First-principles data

pristine MgO(100), O atom (bonded to H and O, and to Mg of the surface; donating an H bond to O; one of 2 alike) of intact adsorbed H2O2, coverage 0.71 per nm² by r2SCAN ΔSCF on r2SCAN+rVV10 geometries (remark: not checked against measurements) -> initial-state part of the O 1s shift (relative to O bonded to H and O in gaseous H2O2) -0.95 eV
SiO2 on Si(001) under 1.5% biaxial tension, O atom (bonded to 2 Si at 1.61 to 1.64 Å with an angle of 165°; 1.6 Å from the defect's centre; 0.3 Å into the amorphous SiO2 from the interface) at a Si dangling bond (backed by two Si and one O) (charge 0; spin moment 1 μB; 0.8 Å into the Si from the interface) in a stack by PBEsol ΔSCF on HSE06 geometries (remark: atoms' shifts narrowly missed their lab check; one small model of the interface) -> initial-state component of the O 1s binding-energy shift, referenced to the average peak position inside the pristine a-SiO2 0.10 eV, O 1s binding energy shift arising from final-state effects, relative to the average line inside the amorphous SiO2 in the absence of the defect -1.19 eV
a-HfO2/a-SiO2 stack, O atom (bonded to 3 Hf at 1.97 to 2.09 Å; 3.8 Å from the defect's centre; 3.2 Å into the amorphous HfO2 from the interface) at an O vacancy (charge +1; spin moment 1 μB; 5.5 Å into the amorphous HfO2 from the interface) in a stack by PBEsol ΔSCF on HSE06 geometries (remark: atoms' shifts narrowly missed their lab check; one small model of the interface) -> initial-state component of the O 1s binding-energy shift, referenced to the average peak position inside the pristine a-HfO2 -0.07 eV, O 1s binding energy shift arising from final-state effects, relative to the average line inside the amorphous HfO2 in the absence of the defect 0.03 eV
bare Rh(111), O atom (bonded to C and Si, and to Rh of the surface; one of 3 alike) of intact adsorbed Si(OEt)4, coverage 1.01 per nm² by r2SCAN ΔSCF on r2SCAN+rVV10 geometries (remark: not checked against measurements) -> initial-state part of the O 1s shift (relative to O bonded to C and Si in gaseous Si(OEt)4, after adding the adsorbate-free surface's work function) 2.76 eV
SiO2/4H-SiC (polar faces), O atom (bonded to 2 Si at 1.62 Å with an angle of 166°; 2.3 Å from the defect's centre; 1.8 Å into the amorphous SiO2 from the interface at the C face (000-1) of 4H-SiC) at interstitial H (charge 0; spin moment 1 μB; 0.3 Å into the amorphous SiO2 from the interface at the C face (000-1) of 4H-SiC) in a stack by PBEsol ΔSCF on HSE06 geometries (remark: atoms' shifts narrowly missed their lab check; one small model of the interface) -> initial-state component of the O 1s binding-energy shift, referenced to the average peak position inside the pristine a-SiO2 0.28 eV, O 1s binding energy shift arising from final-state effects, relative to the average line inside the amorphous SiO2 in the absence of the defect -0.63 eV
HfO2/nitrided-SiO2 gate stack on Si(001), O atom (bonded to 2 Si at 1.65 to 1.71 Å with an angle of 142°; 2.9 Å from the defect's centre; 1.2 Å into the amorphous SiO2 from the Si/SiO2 interface at the channel's upper face) at a Si dangling bond (backed by three Si) (charge 0; spin moment 1 μB; 1.1 Å into the Si from the Si/SiO2 interface at the channel's upper face) in a stack by PBEsol ΔSCF on HSE06 geometries (remark: atoms' shifts narrowly missed their lab check; one small model of the interface) -> initial-state part of the O 1s shift (relative to the mean line inside the amorphous SiO2 on the channel's upper face without the defect) 0.30 eV, final-state (screening) part of the O 1s shift (relative to the mean line inside the amorphous SiO2 on the channel's upper face without the defect) -1.03 eV
2×1-reconstructed Si(100) slab with both atoms of every dimer singly H-terminated, O atom (in C10H14IrO4; bonded to C and Ir; one of 4 alike) of the adsorbed product of the step Si-H* + Ir(acac)3 → Si-Ir(acac)2* + Hacac, coverage 0.85 per nm² by r2SCAN ΔSCF on r2SCAN+rVV10 geometries (remark: not checked against measurements; the product may have lower forms) -> initial-state part of the O 1s shift (relative to O bonded to C and Ir in gaseous Ir(acac)3) 1.13 eV
Al2O3 (amorphous, 7.2 surface OH per nm²), O atom (in a molecule with no bond to the surface; bonded to Ru; one of 4 alike) of intact adsorbed RuO4, coverage 0.90 per nm² by r2SCAN ΔSCF on r2SCAN+rVV10 geometries (remark: not checked against measurements; one small patch, and a learned potential made the glass; the surface is metastable, as it has a lower form) -> O 1s CLS in the initial-state approximation, relative to O bonded to Ru in isolated RuO4 molecules -0.64 eV
hydroxylated m-HfO2(-111) with terminal and bridging OH coverages of 2.3 and 2.3 nm⁻², surface O atom (bonded to O and 3 Hf; 2.2 Å below the adsorbate-free surface's top heavy atom; one of 2 alike) beside reacted ClF3 (split into ClF2 (on Hf) and F (on Hf)), coverage 0.76 per nm² by r2SCAN ΔSCF on r2SCAN+rVV10 geometries (remark: its lab check passed, but had no case like this; other products may be lower) -> O 1s BE shift from the substrate line (initial-state part only) 2.19 eV
InGaZnO4 (amorphous, bare surface), O atom (bonded to Mo, and to Ga of the surface) of intact adsorbed MoO2Cl2, coverage 0.86 per nm² by r2SCAN ΔSCF on r2SCAN+rVV10 geometries (remark: not checked against measurements; one small patch, and a learned potential made the glass; partly dissociated, with a bond stretched by over 18%; at best metastable, as a reacted form is lower) -> O 1s CLS in the initial-state approximation, relative to O bonded to Mo in isolated MoO2Cl2 molecules 0.30 eV
SiO2(101) (α-cristobalite, single SiOH: 4.9 nm⁻²), O atom (in C9H24HfN3O3; bonded to O and C; accepting 2 H bonds from O) of the adsorbed product of the step O-Hf(NEtMe)3* + O3 → O-Hf(NEtMe)2(NMeCHMe-OOOH)* (earlier: Hf(NEtMe)4 binds at O-H and loses NEtMe as HNEtMe), coverage 0.61 per nm² by r2SCAN ΔSCF on r2SCAN+rVV10 geometries (remark: not checked against measurements; the product may have lower forms) -> initial-state part of the O 1s XPS chemical shift relative to oxygen bonded to one neighboring oxygen in O3 vapor -0.94 eV
non-crystalline Si3N4 functionalized with NH2 at 4.3 groups/nm² and NH at 4.3 groups/nm², O atom (bonded to Ru) of intact adsorbed RuO4, coverage 0.86 per nm² by r2SCAN ΔSCF on r2SCAN+rVV10 geometries (remark: not checked against measurements; one small patch, and a learned potential made the glass; the surface is metastable, as it has a lower form; a bond of the surface opens; about the mean of a spin-split line) -> O 1s CLS in the initial-state approximation, relative to O bonded to Ru in isolated RuO4 molecules -3.04 eV
bixbyite In2O3 (Ia-3), Ga on In's site next to interstitial O, charge +2, on the In site with 6 O at 2.13 to 2.23 Å, atom: O with 2 O at 1.45 to 1.46 Å and 1 Ga at 1.94 Å, part of the defect by r2SCAN ΔSCF (remark: such values missed their lab check) -> initial-state contribution to the O 1s core-level shift relative to the perfect crystal 6.09 eV
HfZrO4 (Pc), Mg on Hf's site next to N on O's site, polar orthorhombic phase, Hf and Zr in alternate (001) planes, charge +3, on the O site with 2 Hf at 2.04 to 2.13 Å and 1 Zr at 2.17 Å, atom: O with 1 N at 1.27 Å, 1 Mg at 2.16 Å and 1 Zr at 2.43 Å, 1.3 Å from the defect by r2SCAN ΔSCF (remark: such values missed their lab check) -> initial-state component of the oxygen 1s XPS chemical shift, referenced to the same crystallographic site in the defect-free host 4.55 eV
SiO2/relaxed Si0.5Ge0.5(001), O atom (bonded to 2 Si at 1.62 to 1.68 Å with an angle of 117°; 3.1 Å from the defect's centre; 0.4 Å into the amorphous SiO2 from the interface) at a Ge dangling bond (backed by two Si and one Ge) (charge 0; spin moment 1 μB; 1.4 Å into the Si0.5Ge0.5 from the interface) in a stack by PBEsol ΔSCF on HSE06 geometries (remark: atoms' shifts narrowly missed their lab check; one small model of the interface; the alloy is an ordered stand-in) -> O 1s chemical shift due to initial-state effects, relative to the same atom in the defect-free system 0.00 eV, final-state (screening) contribution to the O 1s binding energy shift relative to the same atom in the defect-free structure -0.04 eV
a-SiO2/a-InGaZnO4 stack, O atom (bonded to 2 In at 1.97 to 2.01 Å and 1 Zn at 1.98 Å; 3.7 Å from the defect's centre; 1.0 Å into the amorphous InGaZnO4 from the interface) at an O vacancy with added H (charge +2; spin moment 1 μB; 1.4 Å into the amorphous InGaZnO4 from the interface) in a stack by PBEsol ΔSCF on HSE06 geometries (remark: atoms' shifts narrowly missed their lab check; one small model of the interface; includes a wider rearrangement of the stack; atoms move off their sites; the passivant doesn't stay bonded at the defect) -> initial-state component of the O 1s binding-energy shift, referenced to the average peak position inside the pristine a-InGaZnO4 0.00 eV, O 1s binding energy shift arising from final-state effects, relative to the average line inside the amorphous InGaZnO4 in the absence of the defect 0.17 eV